First-principles data

When Sn3PbSe2Te2 (Fmm2) is calculated with hybrid DFT (HSE06) (remark: doubtful: it includes the strain energy of another functional's geometry), the mixing energy relative to Pb<sub>2</sub>SeTe and Sn<sub>2</sub>SeTe in the Pmm2 structure is -5.667 meV atom⁻¹.